Calculated properties

When Os at the Zr position in monoclinic zirconium(IV) oxide in P2₁/c (charge 0, spin 1, about C1 symmetry, nucleus: Zr with 7 O at 2.05 to 2.26 Å, 3.19 Å from the atom with the most spin) is calculated with PBEsol on HSE06 geometries (remark: not checked against measurements), the e²qQ/h (⁹¹Zr) is -21.4 MHz.
We ran DD-PBE0 on HSE06 geometries on Au at the Hf position in ordered Hf₀.₅Zr₀.₅O₂ in Pc (polar orthorhombic phase, Hf and Zr in alternate (001) planes, charge 0, spin 1/2, about C1 symmetry, nucleus: Zr with 7 O at 2.02 to 2.26 Å, 2.13 Å from the atom with the most spin) (remark: not checked against measurements) and found that its e²qQ/h (⁹¹Zr) is -31.3 MHz.